DFT results

[HISS] PtNi4 [I4/m]: calculated band gap Eg = 0.00 eV
[SOGGA11] wurtzite-stannite Cu2CdSiS4, Ta_Cu, 1 of 8 replaced (remark: doubtful: it includes the strain energy of another functional's geometry): substitutional energy = 3.03 eV
[AM05] Mg4IrCu [P4/mmm], neutral Mg-on-Cu antisite, 24-atom cell: DOS within ~0.4 eV of EF = 0.289 states/eV per atom
[AM05] (0 1 0)-oriented RuBiSb surface [P21/c], 13.6 Å slab (remark: doubtful): electron work function = 4.29 eV
[r2SCAN+SOC] ZrNbW2N4 [P-6m2], (11-20) surface, 4.4 Å film (remark: doubtful: it includes the strain energy of another functional's geometry): surface energy = 2.06 J/m²
[r2SCAN+D3(BJ)] SnHgSe2 [R3m]: average volume per atom = 30.1 Å3/atom
[BEEF-vdW] CoPt3 [I4/mmm]: DOS within ~0.2 eV of EF = 1.241 states/eV per atom, average Fermi velocity = 3.181 10⁵ m/s, spin polarization ratio near the Fermi energy = -30.33 %, maximum site-projected spin moment = 1.955 μB [experimental value: CoPt3 (Cu3Au type, Pm-3m): ordered moment = 1.64 μB (for Co, atomically ordered)]
[PBEsol+SOC] DyHg [Pm-3m]: DOS within ~0.2 eV of EF = 4.107 states/eV per atom, maximum site-projected spin moment = 4.420 μB, magnitude of the largest atomic orbital magnetic moment = 3.308 μB
[BEEF-vdW] hexagonal diplatinum silicide, Ge_Si (site 1 of 2), x_Ge = 5.56%: DOS within ~0.4 eV of EF = 0.205 states/eV per atom
[HSE] Pd5Au [C2/m], neutral Au_Pd (site 3 of 3), 36-atom supercell, Au-rich conditions (remark: doubtful: it includes the strain energy of another functional's geometry): formation energy = -0.23 eV
[optB86b-vdW] Sn3Se3S [P21/m], two-dimensional crystal, 2 layers thick: IP = 4.92 eV
[vdW-DF3-opt2] PbSe2 (lead diselenide) [I4/mcm], S_Se, 1 of 16 replaced: substitutional energy = -0.14 eV